Computed values

crystal  space group  case  method  remark  result
tin ad-atom on a single freestanding sheet of 2H-phase MoSe2  -  -  DFT-HSE06  a charge is only barely stable  highest stable charge 2 e; lowest stable charge 0.00 e
copper  Fm-3m, #225  freestanding 5.06-nm-thick (110)-oriented thin film, 40-monolayer film, J ∥ [001], 300 K  PBEsol on rescaled r2SCAN geometries  not checked against measurements  ballistic conductance per width (Fermi level shifted by -0.2 eV) 62.9 G₀/nm; ballistic conductance per width (Fermi level shifted by -0.1 eV) 63.8 G₀/nm; ballistic conductance per width (Fermi level shifted by +0.1 eV) 64.3 G₀/nm; ballistic conductance per width (Fermi level shifted by +0.2 eV) 64.7 G₀/nm
methylated amorphous SiO2 (a model of SiOCH), with 2.8 Si-CH3 and 1.4 OH per nm²  -  reaction O-H* + Ru(EtCp)(dmpd) → O-Ru(EtCp)* + Hdmpd (Ru(EtCp)(dmpd) = (2,4-dimethylpentadienyl)(ethylcyclopentadienyl)ruthenium) at a full inhibitor layer of acetic acid (bound by AcOH + OH* → C2H3O2* + H2O; 0.7 per nm²), 1.45 nm² cell, gas at 10 Pa  transition-state theory on rev-vdW-DF2//r2SCAN+rVV10  not checked against measurements; one patch of a glass that a learned potential made; the slab may have a lower form; the top may be a constrained point on the way into the layer; with estimated vibrations  Arrhenius activation energy of the reaction from the adsorbed state (250 °C) 1.52 eV; log10 of the rate constant of the reaction from the adsorbed state in s⁻¹ (250 °C) -1.5; log10 of the reverse rate constant in s⁻¹ (250 °C) 8.0; log10 of the reaction probability per collision (250 °C) -16.4
a Ga vacancy near the interface of Al2O3 on GaN(0001)  -  1.6 Å into the GaN from interface 2, the N face, (000-1), of GaN against Al2O3, at a site bonded to 4 N  DFT-HSE06  one site in one model; not converged with the cell's size; this method missed its lab check  vertical level above valence band of GaN (charge -2 to -3) 3.62 eV; relaxation energy after the vertical transition (charge -2 to -3) 0.99 eV; vertical level above valence band of GaN (charge -3 to -2) 1.77 eV; relaxation energy after the vertical transition (charge -3 to -2) 0.85 eV; mass-weighted displacement ΔQ between the charge states (-2/-3) 1.9 amu^½ Å
gas-phase ligand-exchange reaction MoCl4 + BH3 → MoHCl3 + BH2Cl  -  -  collision-limit rate theory on PW6B95-D3(BJ)//ωB97X-D3(BJ)  not checked against measurements; no saddle was found, and the real rate may be far lower  log10 of an upper bound on the rate constant in cm³ molecule⁻¹ s⁻¹ (100 °C, high-pressure limit) -9.5; log10 of an upper bound on the rate constant in cm³ molecule⁻¹ s⁻¹ (200 °C, high-pressure limit) -9.3; log10 of an upper bound on the rate constant in cm³ molecule⁻¹ s⁻¹ (300 °C, high-pressure limit) -9.2; log10 of an upper bound on the rate constant in cm³ molecule⁻¹ s⁻¹ (400 °C, high-pressure limit) -9.2
AlN(10-10) with Al-NH2 and N-H surface groups, one on each top Al and N atom  -  reaction N-H* + TiCl4 → N-TiCl3* + HCl (first ligand exchange), 0.93 nm² simulation cell  RPBE//r2SCAN+rVV10  r2SCAN+rVV10 missed its lab check on barriers; other bonds change too  activation barrier (from the adsorbed state) 0.54 eV; transition-state energy (relative to the separated reactants) 0.57 eV; reverse barrier (from the adsorbed products) 0.87 eV; overall barrier (largest rise from any state to a later one, desorption included) 0.77 eV
MoI4 adspecies on the Si termination of Mo3Si(110)  -  -  rev-vdW-DF2  this method missed its lab check on binding energies  harmonic free energy of adsorption at 10 Pa (200 °C) -2.54 eV; harmonic free energy of adsorption at 10 Pa (300 °C) -2.24 eV; harmonic free energy of adsorption at 10 Pa (400 °C) -1.94 eV
Mo(110) (clean surface)  -  O atom (bonded to H and S) of intact adsorbed MeSO3H, coverage = 0.89/nm2  r2SCAN on r2SCAN+rVV10 geometries  at best metastable, as a reacted form is lower  Bader charge of O (ground state) -1.32 e; Bader charge of O (with the core hole, counting its charge) -0.85 e; adsorbate's gain of Bader electrons with the core hole (which overstates the charge transfer) 0.75
amorphous In-Ga-Zn-O (In:Ga:Zn = 4:1:1)  -  In atom (bonded to 5 O; 2.55 Å from the defect) at interstitial H (charge -1; as a hydroxyl; nearest metals In at 2.4 Å, In at 2.4 Å, In at 2.5 Å, In at 2.9 Å and Ga at 3.0 Å)  LAK on r2SCAN geometries  such values missed their lab check, which had only other elements; a learned potential made the glass; metals trap two of the electrons, and in HSE06 such forms are almost never as stable as charge +1; includes a lasting rearrangement of the glass  quadrupole coupling C_Q of ¹¹⁵In 293 MHz
gas-phase dissociative ionization e⁻ + ReO2Me → Re(O)Me + O⁺ + 2 e⁻  -  -  r2SCAN-D4//ωB97X-D3(BJ)  not checked against measurements  thermochemical threshold energy at 0 K 20.79 eV
gas-phase reaction GaF3(NMe3) → GaF3 + NMe3  -  -  a collision-limit estimate on ωB97M-V//PBE0-D3(BJ)  not checked against measurements  log10 of an upper bound on the high-pressure rate constant in s⁻¹ (200 °C) -1.6; log10 of an upper bound on the high-pressure rate constant in s⁻¹ (300 °C) 1.9; log10 of an upper bound on the high-pressure rate constant in s⁻¹ (400 °C) 4.3
gaseous RhI(CO)2  -  name: dicarbonyliodorhodium  ωB97X-D3(BJ)  -  Hirshfeld charge on the Rh atom 0.24 e; Hirshfeld charge on the I atom -0.24 e; least positive Hirshfeld charge on one carbonyl ligand -0.01 e; most positive Hirshfeld charge on one carbonyl ligand 0.01 e
decomposition of surface-bound C2H4 to surface-bound CH2CH and H on Rh(111) with 6.0 coadsorbed CH3C per nm²  -  periodic surface cell of 1.01 square nanometres  rev-vdW-DF2  this method missed its lab check on clean surfaces' barriers; any barrier to entering the layer is left out  energy of the transition state relative to the gas-phase reactant -0.32 eV
wurtzite GaN  P63mc  Ge on N's site, net spin 2 μB at charge +3 and 3 μB at charge +2  DFT-r2SCAN  one charge is never the lowest (negative U); the same atoms are lower as another defect; the spin is unsure; a lower electronic state was found; one vibration describes it poorly; one charge would lose its carrier to a band; such barriers missed their lab check, and real ones can be far lower  classical capture barrier from the configuration-coordinate curves (hole capture at charge +2) 0.72 eV
the reaction AlCl2I* → AlCl2* + I* on Al-terminated Al3Ti(110)  -  -  RPBE//rev-vdW-DF2  this method puts whole depositions too far uphill  reaction energy (each species adsorbed separately) -0.04 eV
the gas-phase dissociative electron attachment e⁻ + TaF4Cl → TaF3Cl + F⁻  -  -  ωB97M-V//ωB97X-D3(BJ)  not checked against measurements  thermochemical threshold energy at 0 K 2.51 eV
hydroxylated monoclinic HfO2(-111) with 2.3 terminal and 2.3 bridging OH per nm², after adsorption of 4.6 HCl per nm²  -  in-plane supercell area: 1.31 nm2  r2SCAN+rVV10  -  mean Bader charge before the modification (surface Hf bonded to 1 Cl of the added atoms) 2.71 e; mean Bader charge after the modification (surface Hf bonded to 1 Cl of the added atoms) 2.71 e; mean length of the intact back bonds to O before the modification (surface Hf bonded to 1 Cl of the added atoms) 2.117 Å; mean length of the intact back bonds to O after the modification (surface Hf bonded to 1 Cl of the added atoms) 2.149 Å
4H-SiC  P63mc  vacancy of C next to a vacancy of C, on the quasi-cubic site of C and the quasi-cubic site of C, net spin 1 μB at charge -1 and 0 μB at charge -2  DFT-HSE06  such energies were too low in their lab check  vertical photoionization energy (electron release from charge -2) 0.79 eV; vertical emission energy if radiative (hole capture at charge -2) 2.35 eV
4H-SiC (P63mc) with Sb on 2.08% of the C sites (1.0×10²¹ cm⁻³)  -  periodic array of neutral dopants, site beside 4 Si (hexagonal), at the undoped r2SCAN lattice, site symmetry 3m, no spin-orbit coupling  DFT-r2SCAN  not checked against measurements; another form is close in energy, and other methods may prefer it  mean energy of the Sb p level in the valence band (above the valence band edge) -0.29 eV; bottom of the Sb p level in the valence band (above the valence band edge) -0.51 eV; top of the Sb p level in the valence band (above the valence band edge) -0.08 eV; filling of the Sb p level in the valence band 100 %; share on Sb of the Sb p level in the valence band 29 %
zincite (zinc oxide)  -  H_i, q = +1, n_def = 1 × 10²⁰ cm⁻³, no scattering by free carriers  PBEsol (partly with r2SCAN force constants) + T-matrix and Boltzmann transport  the same calculation in r2SCAN missed its lab check on dopants that give free carriers; the defect's scattering is probably a little low; rough, as an atom is too loosely held to be harmonic  lattice thermal conductivity at 300 K (perpendicular to c) 26.7 W/(m K); lattice thermal conductivity at 300 K (along c) 29.5 W/(m K)
Al2Sc  Fd-3m, #227  anti-site disordering, chemical long-range order 0.76 on a scale from 0 for random to 1 for ordered, stationary atoms, mean over directions  r2SCAN + Kubo-Greenwood on PBEsol geometries  not checked against measurements  residual resistivity 123 μΩ cm
cleavage of adsorbed SiCl2F2 into adsorbed SiClF2 and one Cl adatom on the Si-terminated (021) face of TiSi2 in the C49 structure (lattice constants ordered a < c < b)  -  -  rev-vdW-DF2  this method missed its lab check; the saddle is mainly another motion than the bond's breaking  activation barrier from the adsorbed reactant 0.50 eV; energy of the transition state relative to the gas-phase reactant 0.21 eV
gas-phase reaction SiCl3(CH2CH2CH3) + SiH(NH2)3 → SiHCl2(CH2CH2CH3) + SiCl(NH2)3  -  second reactant: a molecular model of a hydride on nitride; surface modeled: silicon nitride  transition-state theory with Eckart tunneling on PBE0-D3(BJ)//ωB97X-D3(BJ)  not checked against measurements  log10 of the rate constant in cm³ molecule⁻¹ s⁻¹ (100 °C, high-pressure limit) -32.3; log10 of the rate constant in cm³ molecule⁻¹ s⁻¹ (200 °C, high-pressure limit) -28.9; log10 of the rate constant in cm³ molecule⁻¹ s⁻¹ (300 °C, high-pressure limit) -26.6; log10 of the rate constant in cm³ molecule⁻¹ s⁻¹ (400 °C, high-pressure limit) -25.0
Si(001)-(2×1), bare except at the reaction site  -  reaction BH2* → BH* + H* (decomposition of an adsorbed fragment; the group's H moves to a surface Si atom that is three or more bonds from its site, and its B atom bonds to a surface Si atom that is two bonds from its site) at neighbouring atoms of two dimers in one row (Si-BH2 and Si-H), 2.36 nm² simulation cell  r2SCAN+rVV10  the reference surface isn't in its lowest form; the surface rearranged as it relaxed  H-Si distance at the transition state (a bond that the reaction forms) 1.90 Å; B-Si distance at the transition state (a bond that the reaction forms) 2.08 Å; B-H distance at the transition state (a bond that the reaction breaks) 2.03 Å; lower bound on the transition state's imaginary frequency 1103 cm-1
aqueous cleavage of the B-N bond of B(NH2)(OH)-NHB(NH2)2 (a cluster model of boron nitride) by F⁻  -  3 extra explicit H2O, [etchant] = 1 M, associative pathway  LC-ωPBE-D3(BJ)/SMD//B3LYP-D4  this method missed its lab check  Gibbs energy of the reactant complex relative to the separated reactants (25 °C) 37.9 kJ/mol; Gibbs energy of the first transition state relative to the separated reactants (B-F forms, 25 °C) 85.3 kJ/mol; Gibbs energy of the first intermediate relative to the separated reactants (adduct, 25 °C) 74.6 kJ/mol; Gibbs energy of the second transition state relative to the separated reactants (H transfer, 25 °C) 91.3 kJ/mol; Gibbs energy of the second intermediate relative to the separated reactants (adduct, 25 °C) 88.3 kJ/mol; Gibbs energy of the third transition state relative to the separated reactants (B-N breaks, 25 °C) 102.8 kJ/mol
molybdenum disilicide  I4/mmm, #139  freestanding NW (wire axis ∥ [100], D = 1.26 nm), Mo10Si20 per period, 30 atoms in total  DFT-r2SCAN  this method missed its lab check on elements' work functions  work function 4.67 eV
amorphous InGaO_x (In/Ga = 3/1)  -  Ga atom (neighbours O at 1.81, 1.84, 1.85 and 1.92 Å; nearest metal In at 3.09 Å; 2.06 Å from the defect) at an O vacancy (charge +2; the missing O was bonded to 1 In and 2 Ga; nearest metals Ga at 2.1 Å, In at 2.3 Å, Ga at 2.8 Å, In at 3.4 Å and Ga at 3.4 Å)  LAK ΔSCF on r2SCAN geometries  not checked against measurements; a learned potential made the glass; includes a lasting rearrangement of the glass; without the cell's charged background, about 0.2 eV higher per unit of positive charge  core-level Ga 2p binding-energy shift (relative to its element's mean in the defect-free film) 0.39 eV
ordered Hf0.5Zr0.5O2  Pc, #7  N_O–W_Hf pair, polar orthorhombic phase, Hf and Zr in alternate (001) planes, charge +1, on the O site with 2 Hf at 2.04 to 2.13 Å and 1 Zr at 2.17 Å, atom: W with 1 N at 1.76 Å and 6 O at 1.99 to 2.36 Å, part of the defect  r2SCAN ΔSCF  such values missed their lab check, which had only other elements  core-level W 4f binding-energy shift (relative to W on Hf's site at charge +2) -1.28 eV; initial-state part of the W 4f shift (relative to W on Hf's site at charge +2) -1.35 eV; final-state (screening) part of the W 4f shift (relative to W on Hf's site at charge +2) 0.07 eV
phosphosilicate glass with one P to eight Si (modelled as Si32P4O74)  -  reaction Si-O + H2O → Si-OH + H-O of one molecule with one Si-O bond, at one 1.6 Å bond picked as typical, with the attacked Si bonded to 4 O, and the leaving O to 2 Si at an angle of 161° to the bond  r2SCAN+rVV10  the glass is a bond-switching model  zero-point correction to the energy of the molecule beside the bond before it reacts (relative to the free gas and the empty glass) 0.06 eV; zero-point correction to the transition-state energy (relative to the free gas and the empty glass) 0.08 eV; zero-point correction to the reaction energy (from the free gas and the empty glass) 0.13 eV
OH⁻ attack on a VO(OH)2-OVO(OH)2 cluster representing V2O5 with V–O bond rupture in aqueous medium  -  3 additional explicit water molecules, 1 M etchant, hydrolysis  ωB97M-V/SMD//B3LYP-D4  this method missed its lab check; the metal has fewer neighbors than in many solids, so may react far more easily than its film; the metal may hold too few waters; ωB97M-V's barriers on metals are below measured ones; forms with a further bridge, which can be much lower, were left out  Gibbs energy barrier at 25 °C (largest rise from the reactants or any minimum reached first) 40.1 kJ/mol; log10 of the Eyring rate per bond in s⁻¹ (25 °C, 1 mol/L of etchant) 5.8
isolated system of one neutral sulfur atom and one neutral osmium atom  -  lowest-lying state found, measured from the free-atom dissociation limit  scalar-relativistic MP2  not checked against measurements; lacks spin-orbit coupling, which matters here  interaction energy (1 Å apart) 123.1 eV; interaction energy (1.1 Å apart) 74.96 eV; interaction energy (1.2 Å apart) 44.22 eV; interaction energy (1.3 Å apart) 24.95 eV; interaction energy (1.5 Å apart) 5.099 eV; interaction energy (1.6 Å apart) 0.427 eV
a 5-atom Ag cluster on bare TaC(100)  -  unreacted with the surface  r2SCAN+rVV10  this method missed its lab check  energy of the heaped or upright form less the flat-lying form 0.05 eV